Computed values

Crystal  Symmetry  Case  Theory  Remark  Result
h-BN  P63/mmc  interstitial Mo  r2SCAN+rVV10  -  molybdenum Bader net charge at a total defect charge of +2 1.33 e; molybdenum Bader net charge at a total defect charge of +1 1.05 e; molybdenum Bader net charge at a total defect charge of 0 0.66 e; molybdenum Bader net charge at a total defect charge of -2 0.43 e
γ-InSe  R3m  interstitial Mo  r2SCAN+rVV10  this charge state isn't settled  molybdenum Bader net charge at a total defect charge of +3 1.28 e; molybdenum Bader net charge at a total defect charge of +2 1.14 e; molybdenum Bader net charge at a total defect charge of +1 0.99 e; molybdenum Bader net charge at a total defect charge of -1 -0.05 e
MgAl2O4 spinel  -  Mo_{Mg}  r2SCAN  -  molybdenum Bader net charge at a total defect charge of -2 0.28 e
zinc-blende GaAs  F-43m, No. 216  Mo_{i}  r2SCAN  -  molybdenum Bader net charge at a total defect charge of +2 0.70 e; molybdenum Bader net charge at a total defect charge of +1 0.54 e; molybdenum Bader net charge at a total defect charge of 0 0.38 e
B-Ta2O5  -  Mo_{i}  r2SCAN  -  molybdenum Bader net charge at a total defect charge of +6 2.88 e; molybdenum Bader net charge at a total defect charge of +5 2.61 e; molybdenum Bader net charge at a total defect charge of +4 2.31 e; molybdenum Bader net charge at a total defect charge of +3 1.99 e; molybdenum Bader net charge at a total defect charge of +2 1.76 e; molybdenum Bader net charge at a total defect charge of +1 1.53 e
rutile MgF2  P42/mnm, No. 136  Mo_{Mg}  r2SCAN  -  molybdenum Bader net charge at a total defect charge of +3 2.97 e; molybdenum Bader net charge at a total defect charge of +2 2.61 e; molybdenum Bader net charge at a total defect charge of +1 2.14 e; molybdenum Bader net charge at a total defect charge of 0 1.53 e; molybdenum Bader net charge at a total defect charge of -2 0.25 e